DFT results

When free-standing SnO$_{2}$ in the rutile structure (P42/mnm, (110) slab, thickness = 4 cation layers) (2×1 cell (43 Å²), 1 O on each side, each exchanged for 2 Cl) is calculated with r2SCAN+rVV10 (remark: not checked against measurements), the mean bond length of Cl bound to 1 cation (at the surface) is 2.34 Å, the mean Bader charge of Cl bound to 1 cation (at the surface) is -0.57 e, the mean bond length of Cl bound to 2 cations (at the surface) is 2.51 Å, the mean Bader charge of Cl bound to 2 cations (at the surface) is -0.56 e, the mean bond length of O bound to 2 cations (at the surface) is 1.96 Å and the mean Bader charge of O bound to 2 cations (at the surface) is -1.18 e.
We ran r2SCAN+rVV10 on a free-standing β-Ga$_{2}$O$_{3}$ (001) slab (C2/m phase) with 6 cation layers (indexed on a 12.2 × 3.0 × 5.8 Å cell, 2×1 supercell, 1 O per face each replaced by 2 Cl, per 37 Å² cell) (remark: not checked against measurements) and found that its mean bond length of Cl bound to 1 cation (at the surface) is 2.10 Å and its mean Bader charge of Cl bound to 1 cation (at the surface) is -0.54 e.